InBN2 in I-42d, (110) surface, 4.8 Å film by HSE => surface energy 1.2 J/m²
NiAl5(110) surface in P4/mmm, d_slab = 5.9 Å by GGA-PBEsol => surface energy 1.3 J/m²
FeCu8(001) surface in I4/mmm, d_slab = 5.3 Å by r²SCAN (remark: not the ground state) => surface energy 1.8 J/m²
PdAg5Sn2(11-20) surface in P3m1, d_slab = 4.6 Å by GGA-PBEsol => surface energy 0.8 J/m²
HgSb2 in I41/amd, (110) surface, 10.3 Å film by rMS-RPBEl (remark: doubtful: it includes the strain energy of another functional's geometry) => surface energy 0.4 J/m²
HgZnSe2(010) surface in Cm, d_slab = 8.3 Å by GGA-PBEsol => surface energy 0.3 J/m²
NaCdSbS3 in C2/c, (110) surface, 8.5 Å film by LAK (remark: doubtful: it includes the strain energy of another functional's geometry) => surface energy 0.4 J/m²
Pb3Sn2Se2Te3 in C2/m, (100) surface, 19.1 Å film by r²SCAN => surface energy 0.4 J/m²
V5MoFe4(110) surface in P4/mmm, d_slab = 4.1 Å by vdW-DF2 (remark: doubtful: it includes the strain energy of another functional's geometry) => surface energy 2.0 J/m²
SrAgCu2 in R3m, (11-20) surface, 4.3 Å film by r²SCAN => surface energy 0.9 J/m²
Ni3Cu7(010) surface in C2/m, d_slab = 7.1 Å by MACE-MPA-0 (machine-learned potential) => surface energy 1.7 J/m²
Sc5GeSe5(100) surface in C2/m, d_slab = 17.1 Å by TM (remark: doubtful: it includes the strain energy of another functional's geometry) => surface energy 1.4 J/m²
BaRh2In in P63/mmc, (10-10) surface, 8.0 Å film by r²SCAN => surface energy 1.3 J/m²
MgSc2Fe(110) surface in P4/mmm, d_slab = 8.8 Å by LDA (remark: doubtful: it includes the strain energy of another functional's geometry) => surface energy 1.5 J/m²
NiSn2 in Pnma, (010) surface, 8.0 Å film by LDA (remark: doubtful: it includes the strain energy of another functional's geometry) => surface energy 1.1 J/m²
AlBAs2(11-20) surface in R3m, d_slab = 5.5 Å by GGA-PBEsol => surface energy 0.7 J/m²
CdZn4Te5(010) surface in Cm, d_slab = 8.7 Å by HSE => surface energy 0.3 J/m²
NiCu in C2/m, (001) surface, 12.7 Å film by GGA-PBEsol => surface energy 2.2 J/m²
YPdGe2 in Cmcm, (001) surface, 8.5 Å film by mBEEF (remark: doubtful: it includes the strain energy of another functional's geometry) => surface energy 0.9 J/m²
ScCoP(010) surface in Pnma, d_slab = 3.7 Å by HISS (remark: doubtful: it includes the strain energy of another functional's geometry) => surface energy 2.0 J/m²
Y2Ni2Ga(010) surface in Immm, d_slab = 10.6 Å by r²SCAN => surface energy 1.4 J/m²
CaCoSb2(101) surface in P4/nmm, d_slab = 7.8 Å by PET-OMat-S (machine-learned potential) => surface energy 0.5 J/m²
CaZnGe(11-20) surface in P6_3/mmc, d_slab = 8.5 Å by HSE (remark: doubtful: it includes the strain energy of another functional's geometry) => surface energy 1.1 J/m²
Ru3Ir(100) surface in Pmmn, d_slab = 6.4 Å by HSE (remark: doubtful: it includes the strain energy of another functional's geometry) => surface energy 2.9 J/m²
MgZrRh in P4/nmm, (100) surface, 9.7 Å film by GGA-PBEsol => surface energy 1.9 J/m²
Sn3As2S6 in P-3, (10-11) surface, 8.8 Å film by GGA-PBEsol => surface energy 0.1 J/m²
NaYTl2Cl6(11-20) surface in R-3, d_slab = 3.8 Å by r2SCAN+SOC (remark: doubtful: it includes the strain energy of another functional's geometry) => surface energy 0.3 J/m²
Ti3Au5(110) surface in P4/mmm, d_slab = 4.8 Å by HSE (remark: doubtful: it includes the strain energy of another functional's geometry) => surface energy 1.1 J/m²
Ca2Pt2Ge(100) surface in Fdd2, d_slab = 4.9 Å by optB88-vdW (remark: doubtful: it includes the strain energy of another functional's geometry) => surface energy 1.2 J/m²
Hf3Nb2C3N2 in I4/mmm, (001) surface, 11.3 Å film by r2SCAN+SOC (remark: doubtful: it includes the strain energy of another functional's geometry) => surface energy 2.2 J/m²
Mg4Ag5Sn in P4/mmm, (110) surface, 7.2 Å film by HSE (remark: doubtful: it includes the strain energy of another functional's geometry) => surface energy 0.7 J/m²
Pd3Bi(100) surface in Pmma, d_slab = 16.4 Å by HSE12 (remark: doubtful: it includes the strain energy of another functional's geometry) => surface energy 0.9 J/m²